{"compound": "WVSi4", "space_group": "C2/m, #12", "system": "(110) surface, 11.9 Å thick film", "method": "SevenNet-l3i5 (machine-learned potential)", "surface energy σ [J/m2]": 1.81}
{"compound": "InSc2N3", "space_group": "Immm, #71", "system": "(001) surface, 14.5 Å thick film", "method": "PBE", "VBM depth below vacuum [eV]": 3.73}
{"compound": "face-centered cubic gold", "system": "(001) surface, 16.3 Å thick film", "experimental value": "bulk Au (Fm-3m): band gap = 0 eV (a metal, no gap)", "method": "PBE", "theoretical band gap [eV]": 0.00}
{"compound": "AlGa2In2As5", "space_group": "Imm2, #44", "system": "(100) surface, 6.2 Å thick film", "method": "PBE", "remark": "doubtful: the gap is so narrow that the bands may be crossed or inverted", "theoretical direct gap E_g,dir [eV]": 0.635}
{"compound": "Ga2TaScSi2", "space_group": "C2, #5", "system": "(100) surface, 8.9 Å thick film", "method": "PBE", "vacuum work function [eV]": 4.20}
{"compound": "wurtzite cadmium(II) sulfide", "system": "(10-10) surface, 10.7 Å thick film", "experimental value": "bulk CdS (P63mc): band gap = 2.4 eV (bulk)", "method": "LDA", "theoretical direct gap E_g,dir [eV]": 1.353}
{"compound": "NbInP2Br2", "space_group": "Pm, #6", "method": "HSE06@PBE", "theoretical direct gap E_g,dir [eV]": 1.362}
{"compound": "BiLiSe2", "space_group": "R-3m, #166", "system": "neutral selenium on the bismuth site, vs. pure elements, 28 atoms/cell", "method": "LAK", "remark": "doubtful: it includes the strain energy of another functional's geometry", "formation enthalpy [eV]": 3.18}
{"compound": "Mo3WSe8", "space_group": "P-6m2, #187", "system": "neutral oxygen in an interstitial position, vs. pure elements, 36 atoms/cell", "method": "rev-vdW-DF2", "remark": "doubtful: the cells may differ in a second way, such as a distortion that only some of them made, so their differences needn't come from the stated change", "formation enthalpy [eV]": 0.01}
{"compound": "ZrTiTaN3", "space_group": "P3m1", "system": "Hf substituting for Ta, 1 in 4", "method": "PBEsol", "unit-cell edge length a [Å]": 3.104, "c [Å]": 7.611, "mean dopant–neighbour distance over the 6 closest atoms [Å]": 2.198, "relative change in volume per atom [%]": 0.826}
{"compound": "Y2O3 (yttrium(III) oxide)", "space_group": "R-3c, #167", "system": "(0001) surface, 12.5 Å thick film", "experimental value": "bulk Y2O3 (cubic, Ia-3): band gap = 5.6 eV", "method": "HSE06@PBE", "theoretical band gap [eV]": 3.67}
{"compound": "AlSrSi", "space_group": "P-6m2, #187", "system": "(11-20) surface, 8.5 Å thick film", "method": "WC", "remark": "doubtful: it includes the strain energy of another functional's geometry", "surface energy σ [J/m2]": 1.01}
{"compound": "Al8As7Bi", "space_group": "Pmm2, #25", "system": "gallium-on-aluminum substitution (site 4 of 6), 1 out of 16", "method": "PBEsol", "substitution energy E_sub [eV]": 0.28}
{"compound": "ZnCdSeTe", "space_group": "R3m, #160", "system": "(11-20) surface, 6.3 Å thick film", "method": "PBE", "VBM depth below vacuum [eV]": 5.33}
{"compound": "GeSi2C2Sn", "space_group": "I-4m2, #119", "system": "(100) surface, 3.5 Å thick film", "method": "PBEsol", "surface energy σ [J/m2]": 0.93}
{"compound": "PTaC2", "space_group": "R3m", "system": "(11-20) surface, 6.1 Å film", "method": "PET-OMAD-S (machine-learned potential)", "remark": "doubtful: the cells may differ in a second way, such as a distortion that only some of them made, so their differences needn't come from the stated change", "surface energy σ [J/m2]": 1.87}
{"compound": "Ag3CsS2", "space_group": "C2/m, #12", "method": "PET-OMAD-S+D3(BJ) (machine-learned potential)", "E_f [eV per atom]": -0.47}
{"compound": "L12 FePd3", "space_group": "Pm-3m, #221", "system": "(111) surface, 4.4 Å thick film", "method": "PBEsol", "electronic density of states near the Fermi level (within about 0.2 eV) [states/eV per atom]": 1.028, "spin polarisation in the vicinity of the Fermi level [%]": -56.04, "largest local spin magnetic moment μ_spin [Bohr magnetons]": 3.280}
{"compound": "SnIn3Ag2Cu2", "space_group": "Pmm2, #25", "method": "PBE", "calculated density [g/cm³]": 8.236, "average distance from each atom to its closest neighbor [Å]": 2.770, "unit-cell edge length a [Å]": 3.602, "b [Å]": 4.318, "c [Å]": 10.45, "mean separation ⟨d⟩ between copper and its 9 closest neighbors [Å]": 2.875}
{"compound": "Al6PAs5", "space_group": "Pm, #6", "system": "zinc-on-aluminum substitution (site 5 of 6), 1 out of 12", "method": "r²SCAN", "unit-cell edge length a [Å]": 6.886, "b [Å]": 3.992, "c [Å]": 9.788, "mean dopant–neighbour distance over the 4 closest atoms [Å]": 2.431, "relative change in volume per atom [%]": -0.130}
{"compound": "NiMgH2", "space_group": "P4/mmm, #123", "system": "neutral hydrogen vacancy, +1% biaxial strain in the (001) plane of the ordered structure, 32-atom supercell", "method": "PBEsol", "electronic density of states near the Fermi level (within about 0.4 eV) [states/eV per atom]": 0.176}
{"compound": "BiSb3Se3Te3", "system": "neutral selenium vacancy (next to 2 Bi and 4 Sb) in a sheet, 20-atom host supercell", "method": "PBEsol", "vertical distance between the top and bottom atoms [Å]": 7.063, "average displacement of first-nearest-neighbor atoms away from the defect site [Å]": -0.123, "maximum atomic displacement in the host lattice [Å]": 0.210}
{"compound": "Cu3Au-type Pt3Mn", "system": "(111) surface, 4.4 Å thick film", "method": "LDA", "surface energy σ [J/m2]": 2.17}
{"compound": "BiPbAu4", "space_group": "I-4m2, #119", "system": "at a (001) biaxial strain of -0.8%", "method": "LDA", "electronic density of states near the Fermi level (within about 0.4 eV) [states/eV per atom]": 0.329}
{"compound": "MgSiO3", "space_group": "C2/m", "system": "(100) surface, 10.4 Å film", "method": "rigid-ion Morse (force field)", "surface energy σ [J/m2]": 1.23}
{"compound": "ZnCd2MgO4", "space_group": "Pm, #6", "system": "neutral zinc on the cadmium site (site 1 of 2), 32-atom host supercell", "method": "PBEsol", "average displacement of first-nearest-neighbor atoms away from the defect site [Å]": -0.183, "maximum atomic displacement in the host lattice [Å]": 0.215}
{"compound": "IrMoO5", "space_group": "Amm2", "system": "(010) surface, 9.9 Å film", "method": "PBE", "electronic density of states near the Fermi level (within about 0.2 eV) [states/eV per atom]": 0.313}
{"compound": "WMoS2Se2", "space_group": "Cm", "system": "sheet, 3 layers", "method": "LDA", "remark": "doubtful", "EA [eV]": 4.37}
{"compound": "BaGeO3 (barium germanate)", "space_group": "P2_12_12_1, #19", "system": "(001) surface, 12.8 Å thick film", "method": "PBEsol", "EA [eV]": 1.81}
{"compound": "SnFe3", "space_group": "Fm-3m, #225", "system": "(110) surface, 8.4 Å thick film", "method": "LDA", "vacuum work function [eV]": 4.60}
{"compound": "MoNbS4", "space_group": "P-6m2, #187", "system": "scandium-on-niobium substitution, 1 out of 4", "method": "GFN1-xTB (tight binding)", "electronic density of states near the Fermi level (within about 0.4 eV) [states/eV per atom]": 0.381}
{"compound": "α-lithium gallium oxide", "system": "(11-20) surface, 5.8 Å thick film", "method": "PBE", "EA [eV]": 3.45}